DFT results

crystal & symmetry & system & method & remark & result \\
\hline
MoTiSiGe3 & C2 & biaxially strained by -1.5% in the (010) plane & HSE & - & electronic density of states near the Fermi level (within about 0.2 eV) 0.196 states/eV per atom; direction-averaged in-plane stress σip (positive for tension) -6.240 GPa \\
TaCo2In & Fm-3m & in the TaRu2In lattice & r²SCAN & without LO-TO splitting & highest optical phonon frequency at Γ 178 cm^-1 \\